DFT results

Hf4TaN4 (space group I4/m) | HSE06 hybrid DFT (remark: doubtful: it includes the strain energy of another functional's geometry) | formation enthalpy: -1.54 eV atom⁻¹